Calculated properties

Compound; Space group; System; Method; Remark; Result
CrAsTe; Pca2_1; -; DFT (PBEsol); -; magnetic moment 1.00 μ_B/atom
Mn4Fe2GeSi; P-4m2; neutral Fe-on-Si antisite, 32-atom cell, μi = μi(pure element); DFT (PBEsol); doubtful; ΔEf 2.35 eV
MoRu6; -; film with its surfaces parallel to the (001) planes, ≈12-Å-thick layer, film plane {210} in the underlying cubic frame, outermost Ru exchanged for Ni; DFT-LDA; -; electronic DOS in a window of about ±0.2 eV centered on the Fermi energy 1.088 states/eV per atom
Pb3Sn2S2Te3; Cm; Al dopant on a Sn site (next to 3 S and 3 Te), 1 in every 6 substituted; vdW-DF-C09; -; "calculated max. energy gap near EF 0.454 eV; calculated electronic gap between occupied and empty levels 0.000 eV"
HgZn4Te5; I-4m2; Bi dopant on a Te site (site 1 of 3), 1 in every 25 substituted; r2SCAN meta-GGA; -; energy of substitution 2.17 eV
NiAs-type AlAs; P63/mmc; Bi substituting for Al, 1 in 18; r2SCAN meta-GGA; -; "a-axis length 3.782 Å; unit-cell edge length c 6.022 Å; average bond length at the dopant site (6 nearest neighbors) 2.810 Å; lattice volume change on a per-atom basis 3.123 %"
Zr8N2O; C2/m; neutral Zr vacancy (12-fold site), 33-atom cell, from the pure elements; DFT (PBEsol); -; ΔEf 2.89 eV
MgAg2MnO4; P2/m; neutral Ag-site vacancy (site 1 of 2), supercell of 32 atoms; DFT (PBEsol); -; "calculated max. energy gap near EF 0.348 eV; calculated electronic gap between occupied and empty levels 0.000 eV"
Ti2ZrMoC4; R3m; neutral C-site vacancy (next to 3 Mo and 3 Ti), supercell of 32 atoms; r2SCAN meta-GGA; doubtful: the average over energy may be far from the value at the Fermi level itself, and can even change the other way; electronic DOS in a window of about ±0.4 eV centered on the Fermi energy 0.272 states/eV per atom
KHg4BiAs2; P4mm; -; r2SCAN meta-GGA; -; volume per atom 28.0 A^3/atom
Ga5P4Sb; Cm; Sn dopant on a Ga site (site 3 of 5), 1 in every 15 substituted; HSE06 hybrid DFT; doubtful: it includes the strain energy of another functional's geometry; energy of substitution 2.08 eV
La2VAsO8; I-4m2; -; M11-L; -; "energy at which optical absorption first reaches 10 per micrometre 4.298 eV; reflectance (589 nm) 11.38 %; index of refraction n for 589 nm light 2.018; extinction coefficient at 589 nm 0.000; index of refraction n for 193 nm light 2.353; extinction coefficient at 193 nm 0.528"
AgCu2BiSe4; Fmm2; -; DFT-LDA; -; electronic DOS in a window of about ±0.4 eV centered on the Fermi energy 0.583 states/eV per atom
Ca4PdIn; C2/c; -; MACE-MPA-0 (machine-learned potential); -; volume per atom 31.3 A^3/atom
(10-10) SrNiCu2 surface; R-3m; slab thickness = 5.9 Å; WC; -; vacuum work function 2.88 eV
(010) ScO2 surface; C2/m; slab thickness = 6.7 Å; r2SCAN meta-GGA; -; calculated lowest direct bandgap 3.377 eV
Ba2LaTaO6; R-3; -; HISS; -; "calculated max. energy gap near EF 5.800 eV; calculated electronic gap between occupied and empty levels 5.800 eV"
Ca2Zn3Ga4Si; C222; Sn substituting for Ga (site 3 of 3), 1 in 12; HSE06 hybrid DFT; -; electronic DOS in a window of about ±0.4 eV centered on the Fermi energy 0.216 states/eV per atom
(100) GaAl2As3 surface; Pmn2_1; slab thickness = 6.0 Å; DFT (PBEsol); -; VBM depth below vacuum 5.27 eV
NbCoAl; I4mm; -; PBEsol+DMFT; -; "largest paramagnetic-state d-shell local moment at long times 0.340 μB; maximum equal-time d-shell moment 1.743 μB"
NaBi2; Fd-3m; K dopant on a Na site, dopant: K, 6.25%; r2SCAN meta-GGA; -; a-axis length 9.340 Å
Sr2MgS3; P-3m1; neutral Mg-site vacancy, 24-atom cell, μi = μi(pure element); r2SCAN meta-GGA; -; ΔEf 6.27 eV
Hf6PtBi; Pm-3; -; HSE12; -; electronic DOS in a window of about ±0.4 eV centered on the Fermi energy 0.502 states/eV per atom
K3NbSe2Te2; Fmm2; (110) surface, 16.2 Å film; HISS; doubtful: it includes the strain energy of another functional's geometry; surface energy per unit area 0.17 J/m²